DFT results

Ag6Sn5 (space group C2/m), neutral Ag vacancy (12-fold site), 33-atom cell, Ag-rich by PET-OMAD-S (machine-learned potential) => defect formation energy 0.6 eV
ordered Ge1.5Si2.5C3 (space group P1), substitutional S impurity at the C site (site 6 of 6), 1/12 substitution by DFT (PBEsol) => substitution energy 1.7 eV
Co3Pt5 (space group P4/mmm), (110) surface, 3.8 Å film by DFT (PBEsol) => density of states within about 0.2 eV of the Fermi level 1.440 states/eV per atom, spin polarisation near the Fermi level -54.93 %, largest spin moment on one atom 2.101 μB
Sc-Zr-Zn compound ScZrZn2, slab model of the (010) surface, ≈14-Å-thick layer, film plane {110} in the underlying cubic frame, outermost Sc exchanged for Y by DFT (PBEsol) => mean distance to the nearest neighbour 2.807 Å, height between the outermost atoms 12.31 Å, distance from a replaced site to the nearest atom of the rest of the film 2.992 Å
ordered Mg0.25Cd0.25Hg0.5Te (space group R3m), substitutional Al impurity at the Cd site, 1/4 substitution by r²SCAN+rVV10 (remark: doubtful) => substitution energy 0.8 eV
Ag3In2Sn2 (space group C2/m) by DFT (r2SCAN) => energy of formation 0.1 eV/atom
ordered Hg0.5Zn0.5S (space group I-42d) by hybrid DFT (HSE06) => calculated band gap 1.5 eV
Co-Cu compound CoCu8 (space group I4/mmm), (100) surface plane, slab thickness = 11.3 Å by DFT (r2SCAN) => density of states within about 0.2 eV of the Fermi level 0.302 states/eV per atom, spin polarisation near the Fermi level -11.45 %, largest spin moment on one atom 1.891 μB
magnesium zinc nitride MgZn2N2 (space group P-3m1) by hybrid DFT (HSE06) => volume 11 Å³/atom
BaCu2O2 (space group I41/amd), Rh substituting for Cu, 1 in 12 by SevenNet-l3i5 (machine-learned potential) => substitution energy 1.2 eV
lanthanum indium germanide La2InGe (space group Amm2), (110) surface plane, slab thickness = 9.4 Å by HISS => density of states within about 0.2 eV of the Fermi level 0.599 states/eV per atom
Sr3GeN3 (space group R-3) by DFT (r2SCAN) => volume 19 Å³/atom
silver gold sulfide Ag3AuS2 (space group Ibam), (010) surface plane, slab thickness = 12.7 Å by r²SCAN+D3(BJ)-ATM => electron affinity 3.5 eV
Y4Zn4AlPb (space group P4/m) by DFT (PBEsol) => energy of formation -0.4 eV/atom
MoRuGe (space group P-6m2), (11-20) surface, 8.4 Å film by DFT (PBEsol) => calculated band gap 0.0 eV
strontium palladium gold arsenide SrPdAuAs2 (space group P4/nmm), (100) surface plane, slab thickness = 4.5 Å by hybrid DFT (HSE06) (remark: doubtful: it includes the strain energy of another functional's geometry) => surface energy 0.7 J/m2